compound & symmetry & system & method & result \\
\hline
TaRh₂Al & P4/mmm, No. 123 & -3% uniaxial strain parallel to [110] & DFT (PBEsol) & volume per atom 14.1 Å³ per atom \\
CdPtSn & F-43m, No. 216 & at the lattice parameters of MgPtSn & HSE06 hybrid DFT & stiffness matrix element C44 29.04 GPa; ν_VRH 0.401; isotropic aggregate VP 3.853 km s⁻¹; isotropic aggregate VS 1.569 km s⁻¹; ΘD (elastic) 192.4 K \\